According to r²SCAN, Mn3Fe2Ge2Si [#72] has a V/N of 12.9 Å³/atom.